LuCuNI (P3m1)
functional: r2SCAN
computed band gap: 1.6 eV

HfV3O8 (Pmmm)
functional: optB88-vdW
remark: doubtful: it includes the strain energy of another functional's geometry
heat of formation: -3.0 eV atom⁻¹

NbTiCSi (P4/mmm)
functional: MACE-MPA-0 (machine-learned potential)
remark: without LO-TO splitting
ω_max(Γ): 440 1/cm

ordered Sn0.2Si0.8 (R-3m), -2.4% biaxial strain in the (10-10) plane
functional: PET-OMat-S (machine-learned potential)
elastic strain energy: 12.79 meV atom⁻¹
average in-plane stress (σ_xx + σ_yy)/2 (tensile > 0): -3.752 GPa

Co2Cu (P-3m1)
functional: EAM (force field)
remark: without LO-TO splitting
ω_max(Γ): 267 1/cm

InGa5P6 (P3m1)
functional: PET-OMat-S (machine-learned potential)
remark: without LO-TO splitting
ω_max(Γ): 373 1/cm

IrCu (P-6m2)
functional: PBEsol
volume: 13 Å³ per atom

ScGe2SbS5, isolated sheet
functional: HSE06
remark: doubtful
electron affinity: 5.6 eV